{"formula": "B2 RhAl", "sg": "Pm-3m", "case": "at a pressure of 7.5 GPa", "xc": "LDA", "D(E) averaged from about 0.2 eV below to about 0.2 eV above E_F [states/eV per atom]": 0.251, "Fermi-surface average of v_F [10⁵ m/s]": 5.913}